Computed values

| Formula | Space group | Case | Theory | Result |
|---|---|---|---|---|
| TlCeP<sub>2</sub>S<sub>7</sub> | P2<sub>1</sub>/c, monoclinic | - | r2SCAN+rVV10 | magnitude of the Ce spin magnetic moment with spin-orbit coupling 0.97 Bohr magnetons; total spin magnetization with SOC 0.99 μB per formula unit |
| Y2MgZrO | P4/mmm | - | DFT (r2SCAN) | average net Bader charge per Y atom 1.03 e; average net Bader charge per Mg atom 0.63 e; average net Bader charge per Zr atom -1.10 e; average net Bader charge per O atom -1.60 e |
| CuAt | I4/m, tetragonal | - | hybrid DFT (HSE06) | calculated smallest valence-to-conduction band separation at the same k-point 1.21 eV; calculated E<sub>gap</sub> with SO coupling 0.73 eV; calculated smallest direct gap including spin–orbit coupling (SOC) 0.73 eV |
| SrPdPtIn5 | Imm2 | - | DFT (r2SCAN) | real part of the dielectric function at 633 nm -12; absorptive part ε<sub>2</sub> of the complex permittivity for 633 nm light 21 |
| PbTmInCl<sub>6</sub> | P-31c, trigonal | - | r2SCAN+rVV10 | in-plane (ab) electron effective mass 1.1 m0; c-axis electron effective mass 2.5 m0 |
| NaNi<sub>2</sub>H<sub>3</sub>S<sub>2</sub>O<sub>10</sub> | C2/m, monoclinic | - | hybrid DFT (HSE06) | calculated electronic band gap 5.10 eV |
| C30H26N8NiO4S6 | P-1 | - | r2SCAN+rVV10 | energy above the convex hull 312 meV/atom; cohesive energy 4.89 eV atom⁻¹; D<sub>calc</sub> 1.68 g/cm³ |
| IrNb<sub>3</sub>Te<sub>6</sub> | P6<sub>3</sub>22, hexagonal | iridium-193 Mössbauer spectra | DFT (r2SCAN) | isomer shift (IS) at the Ir site relative to Ir metal -1.56 mm/s |
| Ca<sub>3</sub>Cd<sub>4</sub>ZnO<sub>8</sub> | C2/m, monoclinic | - | r2SCAN with spin–orbit coupling | hole-band spin splitting 0.00 meV; valence-band spin-splitting coefficient α 0.00 eV Å; conduction-band spin splitting 0.00 meV; conduction-band spin-splitting coefficient α 0.00 eV Å |
| Co2PaReO8 | Cmmm | - | hybrid DFT (HSE06) | calculated electronic band gap 2.28 eV |
| V<sub>2</sub>O<sub>3</sub>F<sub>3</sub> | P1, triclinic | - | r2SCAN+U shifted to the HSE06 gap | refractive index n (λ → ∞) 2.07; high-frequency dielectric constant 4.31; real refractive index (589 nm) 2.22; Δn (long-wavelength limit) 0.095; 589 nm birefringence 0.107; constringence 7.3 |
| Cu<sub>7</sub>Ag | C2/m, monoclinic | - | DFT (r2SCAN) | number of 3d electrons per copper atom in filled states 9.8; centre of gravity of the occupied Cu 3d states with respect to the Fermi energy -2.91 eV; number of 4d electrons per silver atom in filled states 9.8; centre of gravity of the occupied Ag 4d states with respect to the Fermi energy -5.58 eV |
| Cu<sub>3</sub>ZnF<sub>8</sub> | P1, triclinic | - | DFT (r2SCAN) | stiffness coefficient c<sub>24</sub> 13.0 GPa; stiffness coefficient c<sub>25</sub> -5.8 GPa; stiffness coefficient c<sub>26</sub> -17.1 GPa; stiffness coefficient c<sub>34</sub> 18.4 GPa; stiffness coefficient c<sub>35</sub> 6.8 GPa; stiffness coefficient c<sub>36</sub> -4.7 GPa |
| Ta3Nb2Pt | P4/mmm | - | DFT (r2SCAN) | B<sub>0</sub> 214 GPa |
| Rb2TeS4 | C2/m | - | r2SCAN+rVV10 | average net Bader charge per Rb atom 0.82 e; average net Bader charge per Te atom 0.51 e; average net Bader charge per S atom -0.54 e |
| CsBa(CO<sub>3</sub>)<sub>2</sub> | C2/c, monoclinic | - | DFT (r2SCAN) | number of 5p electrons per cesium atom in filled states 6.0; centre of gravity of the occupied Cs 5p states with respect to the Fermi energy -6.37 eV; number of 5p electrons per barium atom in filled states 5.9; centre of gravity of the occupied Ba 5p states with respect to the Fermi energy -10.83 eV; number of 2p electrons per carbon atom in filled states 1.3; centre of gravity of the occupied C 2p states with respect to the Fermi energy -5.85 eV |
| Na<sub>2</sub>PbNpO<sub>6</sub> | P2<sub>1</sub>/c, monoclinic | - | DFT (r2SCAN) | atomic volume 13.3 A^3/atom |
| Cs<sub>2</sub>PbZn<sub>2</sub>Se<sub>4</sub> | C2/m, monoclinic | - | r2SCAN+rVV10 | EFG V<sub>zz</sub> (Cs) -5.63 ×10²¹ V/m²; Cs quadrupolar asymmetry parameter η<sub>Q</sub> 0.37; magnitude of C<sub>Q</sub>(Cs) 0.467 MHz; max. NQR freq. (Cs) 0.099 MHz; EFG V<sub>zz</sub> (Pb) 27.9 ×10²¹ V/m²; Pb quadrupolar asymmetry parameter η<sub>Q</sub> 0.05 |
| KNaHfBr6 | P-31c | - | hybrid DFT (HSE06) | calculated electronic band gap 4.64 eV |
| BaAgF<sub>6</sub> | P-1, triclinic | - | DFT (r2SCAN) | conduction-band effective mass 9.00 m0 |
| Cr<sub>2</sub>NiRh | P4/mmm, tetragonal | - | DFT (r2SCAN) | atomic volume 12.6 A^3/atom |
| Nb2O3 | C2/c | - | DFT (r2SCAN) | stiffness coefficient c<sub>44</sub> 160 GPa; stiffness coefficient c<sub>55</sub> 133 GPa; stiffness coefficient c<sub>66</sub> 109 GPa; stiffness coefficient c<sub>15</sub> 34.2 GPa; stiffness coefficient c<sub>25</sub> 12.6 GPa; stiffness coefficient c<sub>35</sub> 3.1 GPa |
| La<sub>2</sub>Mg<sub>4</sub>RuPt | Amm2, orthorhombic | - | DFT (r2SCAN) | EFG V<sub>zz</sub> (Ru) 13.2 ×10²¹ V/m²; Ru quadrupolar asymmetry parameter η<sub>Q</sub> 0.54; magnitude of C<sub>Q</sub>(Ru) 147 MHz; max. NQR freq. (Ru) 41.8 MHz |
| Sr2VMoO6 | Fmm2 | - | r2SCAN+U shifted to the HSE06 gap | refractive index n (λ → ∞) 2.85; high-frequency dielectric constant 8.14; real refractive index (589 nm) 3.02; Δn (long-wavelength limit) 0.282; 589 nm birefringence 0.556; direct absorption onset at α = 1 μm⁻¹ 1.45 eV |